Task: estimate the r2SCAN+rVV10 on rev-vdW-DF2 geometries result for an ordered monolayer of the alcohol C8H18O (R-OH → RO* + H*, R = octyl, H* on a surface anion) on bare β-Ga2O3(010) (remark: this kind of calculation missed its lab check; at one density or more, includes a rearrangement of the surface).
Answer: SAM packing density with the lowest energy per adsorbate (1.46 vs 2.91 vs 4.37) 1.46 molecules/nm²

Task: estimate the BEEF-vdW on rev-vdW-DF2 geometries result for an ordered monolayer of the carboxylic acid C13H26O2 (R-COOH → RCOO* + ½ H2, R = dodecyl) on bare Ru(10-10) substrate (remark: this kind of calculation missed its lab check).
Answer: coverage Γ with the lowest energy per adsorbed molecule (3.49 or 4.36) 4.36 molecules/nm²

Task: estimate the optB88-vdW on rev-vdW-DF2 geometries result for an ordered monolayer of the phosphonic acid C12H27O3P (R-PO(OH)2 → RPO3H* + ½ H2, R = dodecyl) on bare ZrN(100) (remark: this kind of calculation missed its lab check).
Answer: SAM packing density with the lowest energy per adsorbate (3.18 vs 3.82 vs 4.77) 3.82 molecules/nm²

Q: What does optB88-vdW on rev-vdW-DF2 geometries give for an ordered monolayer of the amine C8H19N (R-NH2 → RNH2*, R = octyl) on bare Nb(110) substrate (remark: this kind of calculation missed its lab check)?
A: The SAM packing density with the lowest energy per adsorbate (3.72 vs 4.34 vs 5.21) is 3.72 molecules/nm².

Q: What does optB88-vdW on rev-vdW-DF2 geometries give for an ordered monolayer of the carboxylic acid C12H24O3 (R-COOH → RCOO* + ½ H2, R = 11-hydroxyundecyl) on adsorbate-free NiAl(110) (remark: this kind of calculation missed its lab check)?
A: The coverage Γ with the lowest energy per adsorbed molecule (3.46 or 4.33) is 4.33 molecules/nm².

Q: What does r2SCAN+rVV10 on rev-vdW-DF2 geometries give for an ordered monolayer of the thiol C18H38S (R-SH → RS* + H*, R = octadecyl, H* on a surface anion) on bare tetragonal SrTiO3(001), TiO2-ended (remark: this kind of calculation missed its lab check; at one density or more, protons moved, so the layer isn't quite the equation's product)?
A: The coverage Γ with the lowest energy per adsorbed molecule (3.3 or 4.95) is 4.95 molecules/nm².

Q: What does r2SCAN+rVV10 on rev-vdW-DF2 geometries give for an ordered monolayer of the phosphonic acid C6H2F5O3P (R-PO(OH)2 → RPO3H* + H*, R = pentafluorophenyl, H* on a surface anion) on wurtzite ZnO, clean (10-10) surface (remark: this kind of calculation missed its lab check; at one density or more, protons moved, so the layer isn't quite the equation's product)?
A: The SAM packing density with the lowest energy per adsorbate (2.39 vs 2.98 vs 3.98) is 2.39 molecules/nm².

Q: What does r2SCAN+rVV10 on rev-vdW-DF2 geometries give for an ordered monolayer of the amine C18H39N (R-NH2 → RNH2*, R = octadecyl) on clean monoclinic ZrO2(001) (remark: this kind of calculation missed its lab check; at one density or more, includes a rearrangement of the surface)?
A: The coverage Γ with the lowest energy per adsorbed molecule (2.48 or 3.73) is 3.73 molecules/nm².